Calculations on Be4K4AsP3 (Imm2) with HSE12 yield a calculated VBM–CBM gap of 1.90 eV. Calculations on Cd2Cs2SSe2 (C2/m) ((100) in-plane biaxial strain of +1%) with HSE06 yield a calculated VBM–CBM gap of 2.30 eV.